Simulation summary

formula; case; theory; result
zinc(II) oxide (ZnO); sulfur-on-oxygen substitution paired with a magnesium-on-zinc substitution; DFT (r2SCAN); "lowest energy found relative to the nearest pair (charge 0, 3.23 Å apart) -0.36 eV; lowest energy found relative to the nearest pair (charge 0, 3.79 Å apart) -0.33 eV; lowest energy found relative to the nearest pair (charge 0, 4.57 Å apart) -0.31 eV"
4H-silicon carbide; nitrogen-on-carbon substitution paired with an arsenic-on-silicon substitution; DFT (r2SCAN); lowest energy found relative to the nearest pair (charge +2, 3.61 Å apart) -0.66 eV